DFT results

We ran optB86b-vdW on Ti3Nb3W2O16 (space group C2/m) and found that its enthalpy of formation is -2.70 eV per atom.

When SrSn2Sb2 (space group P-3m1) is calculated with r2SCAN+rVV10, the enthalpy of formation is -0.45 eV per atom.

When Al2SnSe (space group I-42d) is calculated with DFT (r2SCAN), the enthalpy of formation is -0.29 eV per atom.

We ran DFT (r2SCAN) on Nb4C3N (space group I4/mmm) and found that its enthalpy of formation is -0.77 eV per atom.